Calculated properties

crystal; case; functional; remark; F 1s core ionization energy (relative to the vacuum level of the surface with no adsorbate, calibrated using one experimental peak) [eV]
dimerized Si(100) (2×1) with a monolayer of F, one on each dimer atom; "F atom (bonded to Si of the surface; one of 3 alike) of reacted ClF3 (split into Cl (on Si) and 3 × F (on Si)), 0.85 nm⁻² coverage"; r²SCAN ΔSCF on r²SCAN+rVV10 geometries; other products may be lower; 692.34
pristine am-HfO2 surface; F atom (bonded to Hf of the surface) of reacted HF (split into F (on Hf) and H (on O)), 0.84 nm⁻² coverage; r²SCAN ΔSCF on r²SCAN+rVV10 geometries; "its lab check passed, but had no case like this; one small patch, and a learned potential made the glass; other products may be lower"; 689.63
bare AlN (10-10) substrate; F atom (bonded to Al of the surface) of reacted BF3 (split into BF2 (on Al and N) and F (on Al)), 1.08 nm⁻² coverage; r²SCAN ΔSCF on r²SCAN+rVV10 geometries; "its lab check passed, but had no case like this; other products may be lower"; 689.23